crystal & symmetry & case & functional & remark & result \\
\hline
an extra Cu atom in amorphous Y2O3 & - & Fermi level at mid-gap & DD-PBE0 on r²SCAN geometries & not checked against measurements; a learned potential made the glass & energetically favoured charge state 1 e \\
hexagonal silicon carbide & P63mc & interstitial H at the C core of the basal 30° Shockley partial, 4H polytype, Burgers vector 1/3⟨1-100⟩, line along ⟨11-20⟩, glide plane (0001), core structure: glide set, with its core atoms paired along the line, one defect per 12.3 Å of line & HSE06 on r²SCAN geometries & not checked against measurements & equilibrium charge state q at the dislocation core for E_F = E_VBM + E_g/2 0.00 e; most stable charge state in the bulk with the Fermi level at mid-gap 1 e; Fermi level above the bulk VBM at which the defect at the core changes between charge states 0 and -1 1.69 eV; (+1/-1) transition level above the bulk valence band maximum for the defect in bulk material 1.77 eV \\
excess Y atom in non-crystalline SiO2 & - & midgap Fermi level & PBEsol on r²SCAN geometries & not checked against measurements; a learned potential made the glass & energetically favoured charge state 1 e \\
sp²-bonded a-BN with one extra Zn atom & - & midgap Fermi level & r²SCAN+rVV10 on r²SCAN geometries & not checked against measurements; the glass is a bond-switching model; no lower charge was tried & energetically favoured charge state 0.00 e \\